| Compound | Functional | Remark | Maximum possible log10 k∞ at 200 °C, k∞ in s⁻¹ | Maximum possible log10 k∞ at 300 °C, k∞ in s⁻¹ | Maximum possible log10 k∞ at 400 °C, k∞ in s⁻¹ |
|---|---|---|---|---|---|
| gas-phase reaction [MnBr2]2 → 2 MnBr2 | a collision-limit estimate on ωB97M-V//PBE0-D3(BJ) | not checked against measurements; spin-contaminated; a ground state's spin is unsure | 1.8 | 4.7 | 6.7 |